Simulation summary

We ran HSE06 ΔSCF on r2SCAN geometries on Si-site Sc in Si2N2O (Cmc2_1) (charge -1, atom: O with 1 Si at 1.59 Å and 1 Sc at 1.91 Å, 1.9 Å from the defect) (remark: such values missed their lab check) and found that its core-level O 1s binding-energy shift (relative to the perfect crystal) is -2.22 eV.

We ran r2SCAN on HSE06 geometries on O-site N complexed with Hf-site Nb in monoclinic HfO2 (P2_1/c) (charge -1, spin 1/2, on the O site with 4 Hf at a mean 2.20 Å, about C1 symmetry, nucleus: O with 3 Hf at 2.13 to 2.25 Å and 1 Nb at 2.17 Å, 2.17 Å from the atom with the most spin) and found that its net spin on the atom (in its Voronoi cell) is 0.022 electrons.

When Ru in place of one Ni atom 4.3 Å below the Al-terminated NiAl(100) surface is calculated with r2SCAN+rVV10 on rescaled rev-vdW-DF2 geometries (remark: the same calculation in rev-vdW-DF2 missed its lab check on pure metals; the clean slab may be magnetic), the substitution energy (Ru taken from solid Ru, Ni returned to ferromagnetic solid Ni) is -0.06 eV.

When a Ga atom (bonded to 4 O; 2.75 Å from the defect) at an O vacancy (charge +2; the missing O was bonded to 3 Ga; nearest metals Ga at 1.9 Å, Ga at 2.4 Å, Ga at 2.7 Å, Ga at 3.0 Å and Ga at 3.2 Å) in a-Ga2O3 is calculated with HSE06 on r2SCAN geometries (remark: such values missed their lab check; a learned potential made the glass), the quadrupole coupling C_Q of ⁷¹Ga is -9.9 MHz.

When a C atom (bonded to 3 H and N; the higher in binding energy of 2 such) of intact adsorbed 1,3-dimethylimidazol-2-ylidene on hydroxylated monoclinic ZrO2(-111), with 4.5 bridging OH per nm² (coverage 0.75 per nm²) is calculated with HSE06 ΔSCF on r2SCAN+rVV10 geometries (remark: its lab check passed, but had no case like this; a bond of the surface opens), the core-level C 1s binding energy (from the vacuum level of the adsorbate-free surface, calibrated to one measured line) is 291.47 eV.

When Zr(CH3O)(MeCp)(CH3) adsorbed on Si-terminated ZrSi2(021) (axes c < a < b) is calculated with rev-vdW-DF2, the shortest bond from adsorbate Zr to surface Si is 2.73 Å, the shortest bond from adsorbate Zr to surface Zr is 3.36 Å, the shortest bond from adsorbate C to surface Zr is 2.64 Å, the shortest bond from adsorbate H to surface Zr is 2.23 Å, the shortest bond from adsorbate O to surface Zr is 2.22 Å and the longest Zr-C bond length within the adsorbate is 2.57 Å.

When a gallium–oxygen divacancy in InGaZnO4 (P2/m) (with its cations ordered, on the O site with 2 Ga + 2 Zn neighbours at a mean 1.99 Å, net spin 1 μB at charge +2 and 2 μB at charge +1, in a metastable form at charge +2) is calculated with DD-r2SCAN + one-dimensional multiphonon theory with HSE06 coupling (remark: may be a broken-symmetry spin state; one charge is never the lowest (negative U); the carrier's state changes on the way, so the curve is extrapolated; from an extrapolated curve; other routes probably dominate; such values missed their lab check badly, and real capture can be far faster), the direct multiphonon capture cross-section at 300 K (electron capture at charge +2) is 2.4e-22 cm².

When the recoil ejection of F from the surface of F-modified Al(111) (14.5 F nm⁻² added to the bare surface) (kick along the outward normal to the F atom, which has 1 F-Al bond to the surface and is outermost, 0.83 nm² cell at 0 K) is calculated with r2SCAN molecular dynamics (remark: this method missed its lab check on differences between elements' cohesive energies; may be off, as the trajectory didn't conserve energy well), the threshold recoil energy is 8.52 eV and the ratio of the threshold recoil energy to the frozen-atom removal energy is 1.21.

When I transfer from adsorbed SiI4 to the Mo/Si-terminated tetragonal MoSi2(110) surface to give SiI3* and I* is calculated with harmonic transition-state theory on r2SCAN+rVV10//rev-vdW-DF2 (remark: the same calculation in rev-vdW-DF2 missed its lab check on barriers; the barrier may be too low, as DFT didn't follow the whole path), the log10 of the forward rate constant in s⁻¹ (200 °C) is 9.2, the log10 of the forward rate constant in s⁻¹ (300 °C) is 9.8, the log10 of the forward rate constant in s⁻¹ (400 °C) is 10.2, the log10 of the backward rate constant in s⁻¹ (300 °C, per site at unit coverages) is 1.7 and the log10 of the reaction probability per collision from the gas (300 °C) is 0.0.

We ran HSE06-D3(BJ)//r2SCAN+rVV10 on the etch step (*Si)2SiBr2 → the surface without it + SiBr2(g) (SiBr2 leaving; once the site has reacted with 1 HBr) on Si(100)(2×1) with two H atoms per dimer (one on each Si) (1.18 nm² cell) (remark: its k-points omit Γ, so the gap may be too wide) and found that its calculated gap of the thin slab with its surface states (before the step) is 2.16 eV, its highest occupied level of the slab (before the step, relative to vacuum) is -5.67 eV, its lowest unoccupied level of the slab (before the step, relative to vacuum) is -3.51 eV, its calculated gap of the thin slab with its surface states (after the step, with any gaseous product gone) is 1.39 eV, its highest occupied level of the slab (after the step, with any gaseous product gone, relative to vacuum) is -5.59 eV and its lowest unoccupied level of the slab (after the step, with any gaseous product gone, relative to vacuum) is -4.20 eV.

We ran RPBE on r2SCAN geometries on In migration by the vacancy mechanism in Os (P63/mmc) (on Os's site, paired with a vacancy of Os) (remark: the same calculation in r2SCAN missed its lab check on differences between solutes) and found that its activation energy of diffusion with equilibrium vacancies is 5.42 eV and its activation energy of diffusion at a fixed vacancy concentration is 2.34 eV.

We ran RPBE on r2SCAN geometries on Na on a lattice site in Ag (Fm-3m) (remark: not checked against measurements) and found that its solution energy (against bulk Na) is -0.01 eV.

We ran RPBE on r2SCAN geometries on a recoiling Al atom in AlSb (F-43m) (bonded to 4 Sb, 144-atom cell at 0 K, kicked along [1 1 0.17], 28° from pointing at a bonded neighbour, on a line that passes 0.5 Å from the Al atom 4.3 Å ahead, one trajectory after a recoil of 15.7 eV) (remark: not checked against measurements) and found that its potential energy over the perfect crystal's (at the trajectory's highest frame) is 11.79 eV.

When the reaction HCl* → Cl* + H* on Si-terminated NbSi2(10-12) precovered with 13.7 F per nm² (1.53 nm² cell) is calculated with RPBE//rev-vdW-DF2 (remark: the surface itself rearranges; the layer rearranges into a higher form than its reference, and a lower one may exist; may include a further rebuilding of the surface; the clean surface was searched harder than the layer; the clean surface's value is doubtful), the energy of the transition state less that on the clean surface, both relative to the gas is 0.56 eV.

When GeH2F2 + HF → GeHF3 + H2 (gas-phase protonolysis) is calculated with transition-state theory with Eckart tunneling on CCSD(T)//ωB97X-D3(BJ) (remark: the same calculation in ωB97M-V missed its lab check on rates; its basis overbinds saddles with such heavy atoms, so the barrier is probably too low), the log10 of the rate constant in cm³ molecule⁻¹ s⁻¹ (100 °C, high-pressure limit) is -33.1, the log10 of the rate constant in cm³ molecule⁻¹ s⁻¹ (200 °C, high-pressure limit) is -28.8, the log10 of the rate constant in cm³ molecule⁻¹ s⁻¹ (300 °C, high-pressure limit) is -26.0 and the log10 of the rate constant in cm³ molecule⁻¹ s⁻¹ (400 °C, high-pressure limit) is -23.9.

We ran rev-vdW-DF2 on the decomposition of surface-bound SiH3Cl to surface-bound SiH2Cl and H on Si-terminated MnP-type RhSi(011) (b < a < c) bearing a Cl precoverage of 8.8 per nm² (1.58 nm² cell) (remark: this method missed its lab check on clean surfaces' barriers; it binds differently on the clean surface) and found that its energy of the transition state less that on the clean surface, both relative to the gas is 0.72 eV.

When the aqueous cleavage of the Si-N bond of Si(NHSiH3)2(NH2)-NHSiH3 (a cluster model of silicon nitride) by the HO2⁻ anion with its O-O bond intact (3 further explicit waters, etchant at 1 mol/L, associative path) is calculated with PBE0-D3(BJ)/SMD//B3LYP-D4 (remark: this method missed its lab check; the change with temperature is unreliable; ωB97M-V's Si-N barriers are far below those from measured etch rates), the log10 of the Eyring rate per bond in s⁻¹ (80 °C, 1 mol/L of etchant) is 3.2.

We ran optB86b-vdW on r2SCAN geometries on Ir migration by the vacancy mechanism in W (Pm-3n) (on W's site, paired with a vacancy of W) (remark: not checked against measurements) and found that its migration barrier (in all three dimensions) is 3.31 eV, its top of the highest hop in which the guest moves (above the lowest guest-vacancy pair) is 3.25 eV and its solute-vacancy binding energy (positive if they attract) is 0.30 eV.

We ran r2SCAN+rVV10 on a free-standing (101) slab of tetragonal (P42/nmc) ZrO2 with 6 cation layers (indexed on a 3.6 × 3.6 × 5.2 Å cell, bare, doped with 2 Al for Zr and 1 O vacancy per 45 Å² cell, dopants in the middle layers) (remark: not checked against measurements; the doped film is only metastable) and found that its mean change on doping in the bond vectors of cation layer 1 (counted from the surface, mean of both faces) is 0.14 Å, its mean change on doping in the bond vectors of cation layer 2 (counted from the surface, mean of both faces) is 0.17 Å and its mean change on doping in the bond vectors of cation layer 3 (counted from the surface, mean of both faces) is 0.45 Å.

When Si diffusion along the (10-13)[1-210] symmetric tilt grain boundary in hcp Ru is calculated with RPBE (remark: the same calculation in r2SCAN missed its lab check), the segregation energy from its most stable site in bulk Ru (negative if bound) is -0.66 eV.

We ran harmonic transition-state theory on optB88-vdW//rev-vdW-DF2 on the elementary step *SiBr2N(CH3)2 → *SiBrN(CH3)2 + *Br on the Si/Ti-terminated (131) facet of TiSi2 (C54 structure, a < b < c) (remark: the same calculation in rev-vdW-DF2 missed its lab check on barriers; a pose with a barely broken bond is lower; the path may not begin at the reactant's pose) and found that its log10 of the backward rate constant in s⁻¹ (300 °C, per site at unit coverages) is 7.0.

We ran PBEsol ΔSCF on r2SCAN+rVV10 geometries on a Si atom (bonded to 3 C and Cl) of intact adsorbed SiMe3Cl on AlN(0001) with 3/4 ML of F (1 ML = one per top-layer Al atom) (coverage 1.00 per nm²) (remark: not checked against measurements; the slab has an unscreened polarization field; at best metastable, as a reacted form is lower; a bond of the surface opens) and found that its core-level Si 2p3/2 binding-energy shift (relative to Si bonded to 3 C and Cl in gaseous SiMe3Cl) is 1.04 eV.

When a Ga atom (bonded to 4 O at 1.81 to 2.05 Å and 1 Cl at 2.39 Å; bonded to the added Cl; 2.4 Å into the amorphous InGaZnO4 from the interface) at an O vacancy with added Cl (charge +1; 3.3 Å into the amorphous InGaZnO4 from the interface) in a stack of a-SiO2-coated a-InGaZnO4 is calculated with PBEsol ΔSCF on HSE06 geometries (remark: atoms' shifts narrowly missed their lab check; one small model of the interface; includes a wider rearrangement of the stack), the core-level Ga 2p binding-energy shift (relative to the same atom without the defect) is 0.52 eV, the initial-state part of the Ga 2p shift (relative to the same atom without the defect) is 0.62 eV and the final-state (screening) part of the Ga 2p shift (relative to the same atom without the defect) is -0.10 eV.

When a single tungsten adatom on Ta(110) whose surface layer is a quarter Pb is calculated with PBEsol (remark: the same calculation in r2SCAN+rVV10 missed its lab check on metal adatoms; the adatom is metastable, as it's lower once it enters or rearranges the surface; the added element's arrangement is assumed), the adsorption energy from the free atom (negative if bound) is -6.410 eV.

We ran optB88-vdW//rev-vdW-DF2 on the reaction of adsorbed RhCl(PF3)2 with adsorbed Al to give adsorbed Rh(PF3)2 and adsorbed AlCl on Rh(211) pre-covered with 5.6 Al atoms per nm² (1.78 nm² cell) (remark: the same calculation in rev-vdW-DF2 missed its lab check on clean surfaces' barriers; the clean surface was searched harder than the layer; the clean surface's cell may differ in width; the clean surface's value is doubtful; the top lies below the separated reactants or products) and found that its energy of the transition state less that on the clean surface, both relative to the gas is 0.32 eV.

When an O atom (bonded to 4 In; 3.02 Å from the defect) at interstitial H (charge -1; as H on metal; nearest metals In at 1.7 Å, Zn at 2.2 Å, Ga at 3.0 Å, In at 3.1 Å and In at 3.5 Å) in amorphous In-Ga-Zn oxide (In:Ga:Zn = 10:1:1) is calculated with LAK on r2SCAN geometries (remark: such values missed their lab check; a learned potential made the glass; usually not the lowest form at this charge; includes a lasting rearrangement of the glass), the quadrupole coupling C_Q of ¹⁷O is -2.96 MHz.

We ran r2SCAN+rVV10 on the reaction Si-H + HCl → Si-Cl + H2 of one molecule with one Si-H bond in a-Si:H (10% H, H12Si108 cell) (at one 1.5 Å bond picked as typical, with the attacked Si bonded to H at 1.50, Si at 2.38, Si at 2.39 and Si at 2.41 Å, and the leaving H to 1 Si) (remark: a learned potential made the glass; some cells of the glass have a lower form) and found that its zero-point correction to the energy of the molecule beside the bond before it reacts (relative to the free gas and the empty glass) is 0.06 eV, its zero-point correction to the transition-state energy (relative to the free gas and the empty glass) is 0.01 eV and its zero-point correction to the reaction energy (from the free gas and the empty glass, with the by-product removed to the gas) is -0.08 eV.

When the HCOO adsorbate on Ir(111) precovered with ethylcyclopentadienyl at an areal density of 1.2 nm⁻² (1.61 nm² cell) is calculated with rev-vdW-DF2, the shortest bond from adsorbate O to surface Ir is 2.13 Å, the O-C bond length within the adsorbate is 1.27 Å and the C-H bond length within the adsorbate is 1.11 Å.

When Cl on O's site in amorphous Ga-Zn oxide (Ga:Zn = 2:1) (at an O site originally bonded to Ga at 1.94 Å, Zn at 1.97 Å, Zn at 1.98 Å, Ga at 2.13 Å, Fermi level at the conduction band minimum, against ½Cl2 and ½O2) is calculated with HSE06 (remark: a learned potential made the glass; not checked against measurements; one site in one model), the formation energy (charge +1) is 2.27 eV and the formation energy (charge -1) is 2.70 eV.

We ran r2SCAN on a Zn atom (bonded to 4 O; 2.86 Å from the defect) at interstitial H (charge -1; as H on metal; nearest metals Zn at 1.8 Å, Zn at 1.8 Å, Zn at 2.6 Å, Zn at 2.8 Å and Zn at 2.8 Å) in amorphous Ga-Zn-O with Ga:Zn = 1:5 (remark: not checked against measurements; a learned potential made the glass; usually not the lowest form at this charge; without the cell's charged background, about 0.2 eV higher per unit of positive charge; with the core hole its sign may differ) and found that its initial-state Zn 1s binding-energy shift (relative to its element's mean in the defect-free film) is -0.34 eV and its initial-state Zn 1s binding-energy shift (relative to the same atom without the defect) is -0.06 eV.

We ran r2SCAN+rVV10 on the reaction N-H* + TiCp(NMe2)3 → N-Ti(C5H5)(NMe2)2* + HNMe2 (first ligand exchange) on (0001)-oriented beta-Si3N4 with surface concentrations of 6.0 NH2/nm2 and 6.0 NH/nm2 (1.50 nm² cell) (remark: this method missed its lab check on barriers) and found that its activation barrier (from the adsorbed state) is 1.52 eV, its transition-state energy (relative to the separated reactants) is 0.69 eV and its reverse barrier (from the adsorbed products) is 0.06 eV.

When the reaction N(g) → N(surface) on initially bare Mo(211), after adsorbing 6.2 N per nm² (0.97 nm² cell) is calculated with r2SCAN+rVV10 (remark: this method missed its lab check; r2SCAN+rVV10's magnetism here may be an artefact), the mean reaction energy (from zero up to this coverage) is -6.49 eV.